AgCu3 (Pmmm) was studied in DFT (r2SCAN), where its volume equals 13.0 Å³ per atom.

Within TM, ordered Zr0.5Ti1.5Pd (Amm2, orthorhombic) is found to have a volume of 16.8 Å³ per atom.

Ba2MgIn3 (Cm) was studied in HISS, where its volume equals 32.9 Å³ per atom.

ordered Cs0.5Rb0.5H2N (Pm, monoclinic) ((001) biaxial strain, ε = -1.5%) was studied in DFT (r2SCAN), where its volume equals 16.3 Å³ per atom.